DFT results

r2SCAN on HSE06 geometries predicts that substitutional zinc on the silicon site in β-silicon nitride (charge -1, spin 1/2, about Cs symmetry, nucleus: N with 2 Si at 1.74 Å and 1 Zn at 1.99 Å, with the most spin) has a ¹⁴N NQCC of 4.04 MHz and a site spin magnetisation (Voronoi-cell integration) of 0.685 electrons.

r2SCAN on HSE06 geometries gives substitutional fluorine on the oxygen site complexed with the silicon vacancy in sinoite (disilicon dinitride oxide) (charge -1, spin 1, about C1 symmetry, nucleus: N with 2 Si at 1.68 to 1.69 Å, with the most spin) a ¹⁴N NQCC of 5.07 MHz and a site spin magnetisation (Voronoi-cell integration) of 0.765 electrons.

r2SCAN on HSE06 geometries gives the nitrogen vacancy in 2H-aluminum nitride (charge 0, spin 1/2, about Cs symmetry, nucleus: N with 4 Al at 1.88 to 1.89 Å, 3.74 Å from the atom with the most spin, mean of 2 alike) a ¹⁴N NQCC of -0.16 MHz and a site spin magnetisation (Voronoi-cell integration) of 0.034 electrons.

r2SCAN on HSE06 geometries gives a boron–nitrogen divacancy in cubic BN (boron nitride) (F4̄3m, no. 216) (charge +1, spin 1/2, about Cs symmetry, nucleus: N with 3 B at 1.47 to 1.50 Å, 2.74 Å from the atom with the most spin, mean of 2 alike) a ¹⁴N NQCC of -2.06 MHz and a site spin magnetisation (Voronoi-cell integration) of 0.107 electrons.